formula	space group	system	functional	remark	result
TaMnCo₂	Fm3̄m	substitutional vanadium on the Mn site, substitution level 1/8	r2SCAN+rVV10	-	average DOS within approximately ±0.4 eV of the Fermi level 0.449 states/eV per atom; spin polarization P close to the Fermi level 74.64 %; net spin magnetic moment per cell 45.79 Bohr magnetons; largest on-site spin moment 3.669 Bohr magnetons
Ti₆C₂O	P4₂/mnm	substitutional B on the C site, 12.5% B substitution	OFR2	-	average DOS within approximately ±0.4 eV of the Fermi level 0.575 states/eV per atom
MoMnInC	P3̄m1	-	r2SCAN+rVV10	-	average DOS within approximately ±0.4 eV of the Fermi level 0.437 states/eV per atom; spin polarization P close to the Fermi level -16.39 %; largest on-site spin moment 2.568 Bohr magnetons
Pt₂AgGa	P4/mmm	neutral Pt interstitial, periodic cell with 32 atoms	DFT-HSE06	-	average DOS within approximately ±0.4 eV of the Fermi level 0.217 states/eV per atom
SnPt₃SSe₇	P3m1	neutral Se-site vacancy (site 5 of 7), periodic cell with 48 atoms	OFR2	-	average DOS within approximately ±0.4 eV of the Fermi level 0.217 states/eV per atom
TaFe₄Zn	F4̄3m	substitutional Mo on the Ta site, substitution level 1/4	GAM	doubtful	average DOS within approximately ±0.4 eV of the Fermi level 0.851 states/eV per atom; spin polarization P close to the Fermi level -28.85 %; net spin magnetic moment per cell 31.7 Bohr magnetons; largest on-site spin moment 2.335 Bohr magnetons
Ti₃B₂	P4/mbm	-	DFT (LDA)	-	average DOS within approximately ±0.4 eV of the Fermi level 0.981 states/eV per atom
La₅Co₂Te	Fmmm	-	DFT-HSE06	doubtful: this method may have relaxed the cell to another structure than the given one	average DOS within approximately ±0.4 eV of the Fermi level 0.748 states/eV per atom
AuAg₈In₃	P3m1	-	rMS-RPBEl	doubtful	average DOS within approximately ±0.4 eV of the Fermi level 0.246 states/eV per atom
RuPtZnAl	F4̄3m	neutral antisite Zn on the Ru sublattice, periodic cell with 32 atoms	DFT-PBEsol	-	average DOS within approximately ±0.4 eV of the Fermi level 0.260 states/eV per atom
Ni₄Hg₃Ge	Fmmm	-	DFT (LDA)	-	average DOS within approximately ±0.4 eV of the Fermi level 0.622 states/eV per atom
A15 V₃Ni	-	-	r2SCAN+SOC	-	average DOS within approximately ±0.4 eV of the Fermi level 1.280 states/eV per atom